Computed values

EAM (force field) gives the (11-20) surface of Ag2Cu7 [P-31m] (4.6 Å film) a surface energy σ of 1.43 J m-2.

DFT-r2SCAN predicts that the (110) surface of Hf2AgCu [P4mm] (14.1 Å film) has a surface energy σ of 1.85 J m-2.

DFT-PBEsol gives the (100) surface of HgZn2SSe2 [I-4m2] (6.0 Å film) a surface energy σ of 0.38 J m-2.

DFT-PBEsol gives the BaNbRhO$_6$(11-20) surface [P312, #149] (d$_{slab}$ = 10.5 Å) (remark: doubtful) a surface energy σ of 0.52 J m-2.

PET-OMat-S (machine-learned potential) predicts that the Ta$_3$VW$_2$(110) surface [P4/mmm, #123] (d$_{slab}$ = 9.0 Å) has a surface energy σ of 2.55 J m-2.

DFT-r2SCAN gives the Ti$_2$WCo$_3$Ge$_3$(010) surface [Amm2, #38] (d$_{slab}$ = 10.5 Å) (remark: doubtful) a surface energy σ of 2.16 J m-2.

DFT-r2SCAN predicts that the TiTaW$_4$(100) surface [Cmmm, #65] (d$_{slab}$ = 8.9 Å) has a surface energy σ of 3.07 J m-2.

r²SCAN+D3(BJ)+SOC predicts that the Zn$_3$S$_2$Te(10-10) surface [P6$_3$mc, #186] (d$_{slab}$ = 3.4 Å) (remark: doubtful: it includes the strain energy of another functional's geometry) has a surface energy σ of 0.60 J m-2.

DFT-PBEsol predicts that the CuInGa$_3$(010) surface [P2$_1$/m, #11] (d$_{slab}$ = 7.8 Å) has a surface energy σ of 0.78 J m-2.

r²SCAN+rVV10 gives the (100) surface of AlHfNbO6 [P42nm] (9.3 Å film) (remark: doubtful: it includes the strain energy of another functional's geometry) a surface energy σ of 1.56 J m-2.

GAM predicts that the (010) surface of Pb3Sn2Se5 [Immm] (9.1 Å film) (remark: doubtful: it includes the strain energy of another functional's geometry) has a surface energy σ of 0.15 J m-2.

DFT-r2SCAN predicts that the (100) surface of Nb2S [P4/nmm] (8.3 Å film) has a surface energy σ of 1.96 J m-2.

DFT-PBEsol predicts that the BeCu$_2$I$_4$(101) surface [I-42m, #121] (d$_{slab}$ = 21.0 Å) has a surface energy σ of 0.14 J m-2.

DFT-HSE06 gives the (110) surface of IrCo2Al [P4/mmm] (7.4 Å film) (remark: doubtful: it includes the strain energy of another functional's geometry) a surface energy σ of -0.19 J m-2.

BEEF-vdW gives the Rb$_2$ZnAsH(100) surface [P2$_1$/m, #11] (d$_{slab}$ = 13.4 Å) (remark: doubtful: it includes the strain energy of another functional's geometry) a surface energy σ of 0.17 J m-2.

DFT-r2SCAN predicts that the CdSn$_3$Se$_4$(110) surface [P4/mmm, #123] (d$_{slab}$ = 5.9 Å) has a surface energy σ of 0.13 J m-2.

WC predicts that the Ti$_3$W$_2$Zn(110) surface [P4/mmm, #123] (d$_{slab}$ = 6.7 Å) (remark: doubtful: it includes the strain energy of another functional's geometry) has a surface energy σ of 2.62 J m-2.

r²SCAN+D4 predicts that the In$_3$Al$_2$P$_4$Sb(11-20) surface [R3m, #160] (d$_{slab}$ = 6.2 Å) (remark: doubtful: it includes the strain energy of another functional's geometry) has a surface energy σ of 0.85 J m-2.

PET-MAD-S 1.6 (machine-learned potential) gives the Pd$_6$Sb$_2$P(10-10) surface [P-62m, #189] (d$_{slab}$ = 6.0 Å) a surface energy σ of 0.97 J m-2.

DFT-r2SCAN predicts that the (100) surface of BeAg2SnTe4 [I-42m] (6.1 Å film) has a surface energy σ of 0.44 J m-2.

DFT-r2SCAN predicts that the (0001) surface of ScFe6Ge4 [R-3m] (19.6 Å film) (remark: not the ground state) has a surface energy σ of 1.56 J m-2.

mBEEF gives the Al$_2$SiTe(110) surface [I-42d, #122] (d$_{slab}$ = 14.7 Å) (remark: doubtful: it includes the strain energy of another functional's geometry) a surface energy σ of 0.74 J m-2.

WC gives the ScPd$_5$Ag$_2$(100) surface [I4/mmm, #139] (d$_{slab}$ = 9.9 Å) (remark: doubtful: it includes the strain energy of another functional's geometry) a surface energy σ of 1.71 J m-2.

DFT (LDA) gives the MgZnGa(100) surface [C2/m, #12] (d$_{slab}$ = 11.3 Å) (remark: doubtful: it includes the strain energy of another functional's geometry) a surface energy σ of 0.90 J m-2.

DFT-HSE06 gives the IrPtSi(110) surface [F-43m, #216] (d$_{slab}$ = 11.9 Å) (remark: doubtful: it includes the strain energy of another functional's geometry) a surface energy σ of 2.26 J m-2.

r²SCAN+SOC gives the MoRh$_2$(001) surface [Pnma, #62] (d$_{slab}$ = 12.3 Å) (remark: doubtful: it includes the strain energy of another functional's geometry) a surface energy σ of 2.97 J m-2.

MACE-MPA-0 (machine-learned potential) predicts that the HfFe$_2$Ge(110) surface [Fm-3m, #225] (d$_{slab}$ = 16.7 Å) has a surface energy σ of 1.76 J m-2.

DFT-r2SCAN gives the Ta$_2$VRu$_5$(100) surface [Pbam, #55] (d$_{slab}$ = 13.3 Å) a surface energy σ of 3.11 J m-2.

r²SCAN+rVV10 gives the Fe$_4$Ni(10-11) surface [R-3m, #166] (d$_{slab}$ = 4.2 Å) a surface energy σ of 2.67 J m-2.

DFT-PBEsol gives the Zr$_2$Ru$_3$PdSi$_3$(010) surface [Amm2, #38] (d$_{slab}$ = 21.7 Å) a surface energy σ of 2.50 J m-2.

optB88-vdW predicts that the (010) surface of TlHClBr [Cm] (7.5 Å film) (remark: doubtful: it includes the strain energy of another functional's geometry) has a surface energy σ of 0.18 J m-2.

DFT-PBEsol predicts that the NaRuBi$_2$O$_6$(001) surface [P2$_1$/c, #14] (d$_{slab}$ = 16.0 Å) (remark: not the ground state) has a surface energy σ of 0.77 J m-2.